Calculated properties

amorphous-phase In2O3, O atom (bonded to 3 In; 3.08 Å from the defect) (the higher in coupling of 2 such) at an O vacancy holding one H (charge -1; as H on metal; the missing O was bonded to 3 In; nearest metals In at 2.1 Å, In at 2.4 Å, In at 2.5 Å, In at 3.2 Å and In at 3.6 Å) / HSE06 on r²SCAN geometries (remark: such values missed their lab check; a learned potential made the glass; it may ionize in a larger cell; metals trap two of the electrons, and in HSE06 such forms are almost never as stable as charge +1; includes a lasting rearrangement of the glass) / ¹⁷O quadrupolar coupling constant C_Q: 4.15 MHz
a-InGaZnO4 obtained at a quenching rate of 3 K ps⁻¹, O atom (bonded to 3 In and 1 Zn; 3.84 Å from the defect) at interstitial H (charge +1; as a hydroxyl; nearest metals Ga at 2.3 Å, Ga at 2.7 Å, In at 2.8 Å, Zn at 2.9 Å and In at 3.0 Å) / HSE06 on r²SCAN geometries (remark: such values missed their lab check; a learned potential made the glass; includes a lasting rearrangement of the glass; the sign means little, as η is near 1) / ¹⁷O quadrupolar coupling constant C_Q: -1.63 MHz